formula, space group, system, theory, remark, result, measured
ordered CdS₀.₂₅Se₀.₇₅, Pmm2, under 2 GPa pressure, LDA, doubtful, density of states N(E) averaged over approximately E_F ± 0.2 eV 0.198 states/eV per atom, -
V₂W₃C₂N₃, Pm, -3% equibiaxial strain in (001), LDA, doubtful, strain energy 52.76 meV per atom, -
IrCuAl₃, P3m1, -, SCAN, -, density of states N(E) averaged over approximately E_F ± 0.2 eV 0.191 states/eV per atom, -
lithium orthovanadate (Li₃VO₄), Pmn2₁, -, PBE, doubtful, effective mass of electrons 7.21 m_e, -
ordered Hg₀.₂₅Zn₀.₇₅Te, Amm2, -1% [010] uniaxial strain, PET-MAD-S 1.6 (machine-learned potential), -, cell volume per atom 30 A^3/atom, -
antimony tetroxide (SbO₂), Fm3̄m, -, PBEsol, -, calculated density 7.111 g/cm³; nearest-neighbor distance averaged over all atoms 2.268 Å; a-axis length 5.237 Å; mean Sb-site bond distance (CN = 8) 2.268 Å, "SbO2 (cervantite, Pna21): density 6.64 g/cm³ (synthetic)"
spinel silicon nitride, -, -, PBEsol, -, effective mass of electrons 0.38 m_e, "Si3N4 (amorphous): electron mass 0.5 m_e (film, approximate value)"
rhombohedral LaAlO3, R-3c, at 12 GPa, HSE06, -, calculated band gap 5.4 eV, "LaAlO3 (perovskite, R-3c) at ambient pressure: band gap 5.6 eV"